| compound | space group | case | method | remark | ionization potential [eV] |
|---|---|---|---|---|---|
| (010)-oriented orthorhombic Si₂Se surface | No. 63 | - | r2SCAN | - | 4.92 |
| InAlSeS2 | Cmc21 | (010) surface | r2SCAN | - | 6.91 |
| orthorhombic BiMg₂O₂(PO₄) | No. 63 | (130) surface plane | r2SCAN | - | 5.48 |
| (111̄)-oriented triclinic NaNdBr₄ surface | No. 2 | - | r2SCAN+rVV10 | 4f levels left out | 7.28 |